Computed values

r²SCAN+rVV10 gives Co_Cu (site 1 of 2) in BiCu2La3O8 (P4mm) (1 out of 4) (remark: doubtful) a spin polarisation near the Fermi level of -32.49 % and a net spin magnetic moment per cell of 2.881 μ_B.
r²SCAN+SOC predicts that Mo substituting for W (site 1 of 2) in TaW4N5 (Cm) (1 in 12) has a density of electronic states g(E) within roughly 0.4 eV on either side of the Fermi level of 0.463 states/eV per atom.
HSE06 predicts that GaAgV2 (P21/m) has an average volume per atom of 14.7 A^3/atom.
GGA-PBEsol gives AlCu3Ti2 (P63/mmc) a B0 of 143 GPa.